DFT results

Mn2In9 (space group P21/c) | r²SCAN | formation energy: 0.01 eV/atom
Mg<sub>6</sub>Ni<sub>2</sub>In (space group Immm) | r²SCAN | reflectance (450 nm): 70 % | reflectance (550 nm): 69 % | reflectance (633 nm): 66 % | reflectance (650 nm): 66 %
BaZr(AsO4)2 (space group C2/m) | r²SCAN | elastic constant (C44): 42.4 GPa | elastic constant (C55): 30.9 GPa | elastic constant (C66): 31.3 GPa | elastic constant (C15): -14.4 GPa | elastic constant (C25): -17.5 GPa | elastic constant (C35): -11.6 GPa
Sr<sub>3</sub>MgTa<sub>2</sub>O<sub>9</sub> (space group P-3m1) | r²SCAN | field gradient Vzz (Mg): -0.145 ×10²¹ V/m² | field gradient's asymmetry (Mg): 0.00 | quadrupole coupling size (Mg): 0.695 MHz | highest NQR line (Mg): 0.209 MHz | field gradient Vzz (Ta): 3.10 ×10²¹ V/m² | field gradient's asymmetry (Ta): 0.00